First-principles data

Ce:ZrO₂ in the antipolar Pbca phase, 6.25 cation% Ce, clamped to the polar phase's (001) plane at +3% biaxial strain, in its own lowest orientation, one quasi-random Zr30Ce2O64 cell; HSE06 on r²SCAN+rVV10 geometries (remark: not checked against measurements); calculated bandgap (counting any defect levels): 4.0 eV